Simulation summary

crystal & symmetry & case & theory & remark & result \\
\hline
Ti$_{22}$Ta$_2$O$_{49}$ & Pmm2, orthorhombic & - & r2SCAN+U & - & shear modulus 59 GPa; Young's modulus 162 GPa \\
ErNiAl$_4$Ge$_2$(10-14) surface & R-3m, rhombohedral & NM calculation & DFT (LDA) & - & surface energy 1.15 J/m² \\
LiRuAl$_2$ & P4/mmm, tetragonal & - & the RPA on the rivals' mixture (on r2SCAN's orbitals) & - & energy above the rivals' mixture by the RPA 41 meV per atom \\
Ir$_2$Sn$_2$Sb(20-21) surface & P6$_3$/mmc, hexagonal & - & DFT (r2SCAN) & - & work function 4.71 eV \\
Tb$_2$Co$_2$I(0001) surface & P6$_3$/mmc, hexagonal & - & RPBE & - & adsorption energy of H by RPBE -0.62 eV; adsorption energy of N by RPBE -1.44 eV; adsorption energy of H less that of N by RPBE 0.82 eV \\
Sc$_2$NiRu & Fm-3m, cubic & - & DFT (r2SCAN) & - & bulk modulus 131 GPa \\
MnCo$_2$Si$_2$ & P-3m1, trigonal & - & DFT (r2SCAN) & - & bulk modulus 184 GPa \\
Mg$_3$Zr$_2$Bi$_3$ & P6$_3$/mcm, hexagonal & - & r2SCAN+rVV10 & - & magnetic moment 0.00 μB per atom \\
Mg$_4$Ni$_3$Ga$_2$O$_{10}$ & P-1, triclinic & - & hybrid DFT (HSE06) & - & volume 9.6 Å³ per atom \\
MoTcO$_6$ & Fm-3m, cubic & - & DFT (r2SCAN) & - & shear modulus 125 GPa; Young's modulus 318 GPa \\
CuCrO$_4$(201) surface & P2$_1$, monoclinic & - & r2SCAN+U+rVV10 & perhaps lowered by a distortion & surface energy 0.61 J/m² \\
monoclinic Ti$_6$KO$_4$N$_4$ & P2$_1$/m, no. 11 & - & DFT (r2SCAN) & - & formation energy -2.44 eV per atom \\
beta-ZrSi & - & - & DFT (r2SCAN) & - & magnetic moment 0.00 μB per atom \\
Lu$_2$Mg$_3$O$_6$ & Fddd, orthorhombic & - & DFT (r2SCAN) & - & shear modulus 82 GPa; Young's modulus 203 GPa \\
KBa$_3$Hf$_2$NbO$_{10}$ & Amm2, orthorhombic & - & DFT (r2SCAN) & - & magnetic moment 0.00 μB per atom \\
Li$_{12}$HgCd$_5$S$_{12}$ & C2, monoclinic & - & r2SCAN+rVV10 & - & magnetic moment 0.00 μB per atom \\